wurtzite MgO, -3% equibiaxial strain in (11-20)
functional: DFT-PBEsol
εzz (z normal to the (11-20) plane): 3.619 %

C2 Cr1 Ti1 [R-3m], +1.6% equibiaxial strain in (11-20)
functional: DFT-PBEsol
εzz (z normal to the (11-20) plane): -0.929 %

Ag1 Co1 [P-6m2], -1% equibiaxial strain in (11-20)
functional: DFT-PBEsol
εzz (z normal to the (11-20) plane): 0.927 %

N6 Nb5 [P63/mcm], +3% equibiaxial strain in (11-20)
functional: DFT (LDA)
εzz (z normal to the (11-20) plane): -1.943 %

F4 Na1 Sc1 [P-6], +1% equibiaxial strain in (11-20)
functional: DFT-r2SCAN
εzz (z normal to the (11-20) plane): -1.011 %

Al3 In1 P4 [P3m1], +1% equibiaxial strain in (11-20)
functional: DFT-PBE
εzz (z normal to the (11-20) plane): -0.635 %

TiO2 [P3221], +2.4% biaxial strain in the (11-20) plane
functional: DFT-PBEsol
εzz (z normal to the (11-20) plane): -3.129 %

Al1 Ga1 N2 [P3m1], +1% equibiaxial strain in (11-20)
functional: DFT-PBEsol
εzz (z normal to the (11-20) plane): -0.599 %

Al1 In1 P1 Sb1 [P3m1], +2.25% equibiaxial strain in (11-20)
functional: DFT-PBEsol
εzz (z normal to the (11-20) plane): -1.437 %

corundum-type In2O3 [R-3c], -1% equibiaxial strain in (11-20)
functional: DFT-PBEsol
εzz (z normal to the (11-20) plane): 0.939 %

Al1 C2 Mo1 Ti2 [P63mc], -2% equibiaxial strain in (11-20)
functional: DFT-r2SCAN
εzz (z normal to the (11-20) plane): 1.129 %

Cd1 Se1 Te1 Zn1 [P3m1], +1.5% equibiaxial strain in (11-20)
functional: DFT-PBE
εzz (z normal to the (11-20) plane): -1.217 %

NiAs-type PtSb [P63/mmc], -2% equibiaxial strain in (11-20)
functional: DFT-PBE
εzz (z normal to the (11-20) plane): 2.377 %

Au5Ga [R32], +2% biaxial strain in the (11-20) plane
functional: DFT-PBEsol
εzz (z normal to the (11-20) plane): -3.152 %

Ce1 O1 Te1 [P3m1], +1.6% equibiaxial strain in (11-20)
functional: DFT-PBE
εzz (z normal to the (11-20) plane): -1.086 %

Hf1 O6 Pb2 Ti1 [R3m], +1% equibiaxial strain in (11-20)
functional: DFT-PBEsol
εzz (z normal to the (11-20) plane): -0.760 %

wurtzite LiF, -2% equibiaxial strain in (11-20)
functional: DFT-PBEsol
εzz (z normal to the (11-20) plane): 2.381 %

Ge1 Pb1 [P63mc], +0.75% equibiaxial strain in (11-20)
functional: DFT-r2SCAN
εzz (z normal to the (11-20) plane): -0.478 %

Nb2AlC MAX phase [P63/mmc], -3% equibiaxial strain in (11-20)
functional: DFT-PBE
εzz (z normal to the (11-20) plane): 2.354 %

Ge2 Sc2 Te5 [P-3m1], +0.5% equibiaxial strain in (11-20)
functional: r²SCAN+rVV10
εzz (z normal to the (11-20) plane): -0.232 %

Cu2 In1 O4 Sc1 [P-3m1], -0.75% equibiaxial strain in (11-20)
functional: DFT-PBE
εzz (z normal to the (11-20) plane): 0.684 %

Ge3Si3N8 [P-6], +0.8% biaxial strain in the (11-20) plane
functional: DFT-PBE
εzz (z normal to the (11-20) plane): -0.629 %

As1 In2 N1 [R3m], +3% equibiaxial strain in (11-20)
functional: DFT-PBE
εzz (z normal to the (11-20) plane): -2.672 %

hexagonal diamond Sn, -3% equibiaxial strain in (11-20)
functional: DFT-PBEsol
εzz (z normal to the (11-20) plane): 2.370 %

paraelectric LiNbO3, +1.5% equibiaxial strain in (11-20)
functional: DFT-PBE
εzz (z normal to the (11-20) plane): -0.872 %

HfTiN2 [P-6m2], -1% biaxial strain in the (11-20) plane
functional: DFT-PBEsol
εzz (z normal to the (11-20) plane): 0.552 %

C1 Mo1 Nb1 Si1 [R3m], -3.6% equibiaxial strain in (11-20)
functional: DFT-r2SCAN
εzz (z normal to the (11-20) plane): 4.856 %

LaYO3 [P3m1], -1.2% biaxial strain in the (11-20) plane
functional: DFT-PBE
εzz (z normal to the (11-20) plane): 1.242 %

O2 Si1 [P6422], -2.4% equibiaxial strain in (11-20)
functional: DFT-PBEsol
εzz (z normal to the (11-20) plane): 2.526 %

Cd1 Mg2 O4 Zn1 [P3m1], +1.2% equibiaxial strain in (11-20)
functional: DFT-PBE
εzz (z normal to the (11-20) plane): -1.221 %

Co3 Cu3 Nb1 Ta1 [P-6m2], +2.4% equibiaxial strain in (11-20)
functional: DFT-r2SCAN
εzz (z normal to the (11-20) plane): -2.065 %